DFT results

We ran GGA-PBEsol on a Nb dopant on a Cu site (Nb_Cu) (site 2 of 2) in kesterite-type Cu2ZnGeTe4 (1 out of 8) and found that its substitution energy is 1.57 eV.
We ran SevenNet-0 (machine-learned potential) on MgScPd4Ga2 (space group R-3m) and found that its lowest zone-center optical phonon frequency (negative if imaginary) is 43.14 cm^-1.
We ran HSE on a (100) film of Zr2Nb (about 8 Å thick, with Ta for the outermost Nb) and found that its workfunction is 3.23 eV.
We ran HLE17 on Mg2Al3B10 (space group P6/mmm) and found that its density of electronic states g(E) within roughly 0.4 eV on either side of the Fermi level is 0.090 states/eV per atom.